First-principles data

amorphous InGaZnO4 cooled from the melt at 270 K/ps, Zn atom (bonded to 5 O; 3.68 Å from the defect) at interstitial H (charge +1; as a hydroxyl; nearest metals Zn at 2.5 Å, Zn at 2.5 Å, In at 2.7 Å, Ga at 3.0 Å and Ga at 3.0 Å) by DFT-r2SCAN (remark: such values missed their lab check; a learned potential made the glass) => quadrupole coupling C_Q of ⁶⁷Zn 21.2 MHz, field-gradient asymmetry η 0.84